Calculated properties

Compound, Functional, Result
trigonal B2O3(01-11) covered by hexagonal Co(0001), r2SCAN+rVV10, shortest nearest-neighbor distance across the interface 1.99 Å; potential step due to the interface dipole 0.471 eV
I4/mcm Mo5Si3(100) on I-42d SiO2(001), r2SCAN+rVV10, shortest nearest-neighbor distance across the interface 1.91 Å
Fm-3m Al(111) on I41/a NbO2(101), r2SCAN+rVV10, shortest nearest-neighbor distance across the interface 1.81 Å; potential step due to the interface dipole 0.541 eV
Fddd TiGe2(001) on R-3m Bi2Se3(0001), r2SCAN+rVV10, shortest nearest-neighbor distance across the interface 2.70 Å; potential step due to the interface dipole -0.381 eV
cubic Lu2O3(110) covered by monoclinic NbSb2(001), r2SCAN+rVV10, shortest nearest-neighbor distance across the interface 2.03 Å; potential step due to the interface dipole 2.05 eV
rhombohedral NaYS2(0001) covered by hexagonal Ru(0001), r2SCAN+rVV10, shortest nearest-neighbor distance across the interface 2.97 Å; potential step due to the interface dipole 1.89 eV
orthorhombic CaSO4(001) covered by trigonal PtSe2(0001), r2SCAN+rVV10, shortest nearest-neighbor distance across the interface 3.00 Å; potential step due to the interface dipole 0.0456 eV
P63/mmc Mg(10-10) on Cmc21 Si2N2O(110), r2SCAN+rVV10, shortest nearest-neighbor distance across the interface 2.11 Å; potential step due to the interface dipole -0.0871 eV